Calculations on the (001) surface of CeHf2N4 [Cmcm] with r²SCAN+rVV10 yield a surface energy of 1.84 J/m². With r²SCAN, we obtain for the (010) surface of scandium silver telluride (Sc2AgTe) [Cmcm] a surface energy of 0.21 J/m².